First-principles data

- ordered Cu2ZrSe1.5S1.5 (Cm), -4.5% biaxial strain in (001), no Poisson relaxation: r2SCAN mean nearest-neighbour distance 2.298 Å, minimum first-shell distance around S 2.204 Å, longest S–neighbour distance in the first coordination sphere 2.741 Å
- SrIrIn2 (Cmcm): HSE06 ΔHf -0.49 eV/atom
- PdSe2Br6 (P-1): HSE06+D3 (remark: without LO-TO splitting) highest optical phonon frequency at Γ 291 cm^-1
- Heusler ScPd2Sn, uniaxially strained by +3% along [001]: r2SCAN+SOC average DOS within approximately ±0.2 eV of the Fermi level 0.456 states/eV per atom, average band velocity magnitude at EF 5.082 10⁵ m/s
- Mg3Cd3Se5Te (P3m1), uniaxially strained by -1.6% along [0001]: MACE-MPA-0 (machine-learned potential) (remark: without LO-TO splitting) highest optical phonon frequency at Γ 287 cm^-1
- KTlAgTaSe4 (I222), on the lattice of KTlInTaSe4: PBEsol (remark: doubtful) ε∞ (isotropic average) 7.390, polarization-averaged long-wavelength refractive index 2.719
- BaZn2MgSi2O8 (P-3): BLYP ΔHf -2.60 eV/atom
- Sr4P2HBr (R-3m): PBEsol ε(0) 16.8